Crystal & Symmetry & System & Method & Remark & Result \\
\hline
α-calcium fluoride & - & Na–O defect pair ($\mathrm{Na_{Ca}}$–$\mathrm{O_{F}}$) & PBE0 & the host may rearrange around O_F(+2) & binding energy (positive if they attract) (Na_Ca(0) + O_F(+2) → Na_Ca–O_F(+2)) 1.41 eV \\
Na4AgF5 & Immm & O on F's site, site 2d at 0.5 0 0.5, in the growth that favours it most & r2SCAN with HSE06 band edges & further charges may be stable & formation energy with Fermi level at valence band top (charge 0) 1.64 eV; formation energy with Fermi level at valence band top (charge -1) 3.97 eV \\
CoTiTe$_4$ & P2/m, no. 10 & - & r2SCAN+rVV10 & - & layer spacing in the crystal 6.37 Å; shortest contact between layers 3.86 Å \\
Mg$_2$HgS$_3$ & Fdd2, no. 43 & Hg-on-Mg antisite defect, site 16b at 0.0 0.17 0.5 & r2SCAN with HSE06 band edges & further charges may be stable & transition level above valence band (+2/0) 0.16 eV; transition level below conduction band (+2/0) 2.59 eV \\
β-tin monosulfide & Cmcm, no. 63 & F-on-S substitution & r2SCAN+rVV10 with HSE06 band edges & By its imaginary polar vibration the perfect crystal would distort at 0 K, and these numbers are for the undistorted form & transition level above valence band (+1/0) 0.56 eV; transition level below conduction band (+1/0) 0.00 eV \\
tetragonal zirconium oxysulfide & P4/nmm, no. 129 & (001) surface plane, top layer S, then Zr & DFT-r2SCAN & - & surface energy 0.47 J/m2 \\
CsCdAs & P4/nmm, no. 129 & - & r2SCAN+rVV10 & - & formation energy -0.57 eV/atom \\
C-type yttria & - & Si–Si defect pair ($\mathrm{Si_{Y}}$–$\mathrm{Si_{Y}}$) & DFT-HSE06 & the host may rearrange around Si_Y–Si_Y(-2) & net spin moment (charge -2) 0 μB \\
Y$_{11}$Sn$_{10}$ & I4/mmm, no. 139 & (110) surface plane, top layer 2 Sn, then 2 Sn and YSn$_2$ & DFT-r2SCAN & - & work function 4.57 eV \\
NASICON-type SrZr$_4$(PO$_4$)$_6$ & - & (0001) surface plane, top layer Zr, then 3 O, from the bulk band edges & DFT-HSE06 & - & electron affinity 3.09 eV \\
Ca$_2$MgMoO$_6$ & P2$_1$/c, no. 14 & (10-1) surface plane, top layer O, then O and O, from the bulk band edges & DFT-r2SCAN & - & electron affinity 4.07 eV \\
Cu$_2$HgSiTeS$_3$ & Cm, no. 8 & N-on-S substitution, site 2a at 0.89 0 0.73, in the growth that favours it most & r2SCAN with HSE06 band edges & further charges may be stable & formation energy with Fermi level at valence band top (charge 0) 2.75 eV; formation energy with Fermi level at valence band top (charge -1) 3.33 eV \\
BaAuSF & Cmme, no. 67 & F-on-S antisite defect & r2SCAN with HSE06 band edges & - & unpaired electrons (charge +1) 0.00; unpaired electrons (charge 0) 1; unpaired electrons (charge -1) 0.00; unpaired electrons (charge -3) 0.00 \\
Ba$_2$Bi$_2$O$_2$S$_3$ & C2/m, no. 12 & (010) surface plane, top layer Ba$_2$Bi$_2$O$_2$S$_3$, then Ba$_2$Bi$_2$O$_2$S$_3$ & r2SCAN+rVV10 & - & filled surface states above valence top 0.49 eV; empty surface states below conduction bottom 0.55 eV; tensile surface stress averaged over directions 0.2 N/m \\
L10 iron platinum & P4/mmm, no. 123 & dilute limit of Ag doping & DFT-r2SCAN & it replaces Fe & heat of solution at saturation 0.59 eV; change of volume 5.1 Å³ per solute atom \\
RbTmP$_4$O$_{12}$ & P2$_1$/c, no. 14 & O interstitial & DFT-HSE06 & 4f levels left out & transition level above valence band (+2/+1) 0.39 eV; transition level below conduction band (+2/+1) 7.19 eV; transition level above valence band (+1/0) 1.53 eV; transition level below conduction band (+1/0) 6.05 eV; transition level above valence band (0/-2) 2.77 eV; transition level below conduction band (0/-2) 4.81 eV \\